formula; symmetry; theory; E − E(C2221) [meV atom⁻¹]
fluorite-type SiO₂; Fm-3m; PW91; 1261